PET-OMAD-S (machine-learned potential) predicts that triclinic Ag2AsSe4Sn (P1, triclinic) has a Hill-averaged shear modulus G_H of 18.07 GPa, a Young's modulus (Voigt–Reuss–Hill average) of 47.87 GPa, a Voigt-Reuss-Hill Poisson ratio ν_VRH of 0.324, a longitudinal wave velocity of the polycrystalline aggregate of 3.164 km/s, a polycrystalline transverse sound velocity of 1.613 km/s and a Debye temperature from elastic constants of 193.0 K.
LDA gives cubic monocalcium silicate perovskite (Pm-3m, cubic) (remark: doubtful: it includes the strain energy of another functional's geometry) an enthalpy of formation of -3.3 eV per atom. In the lab, CaSiO3 (wollastonite-I) shows a formation enthalpy of -1632 kJ/mol, or -3.3831 eV/atom (298 K).
GGA-PBEsol predicts that orthorhombic Cd2MgSe2Te (Imm2, orthorhombic) has a harmonic average of the effective mass of holes over crystal directions of 0.245 m_0.
SevenNet-l3i5 (machine-learned potential) gives SrRhO (P42/mmc) (remark: doubtful: it relaxed to a cell whose proportions differ from the given one's by over 8%) an enthalpy of formation of -1.1 eV per atom.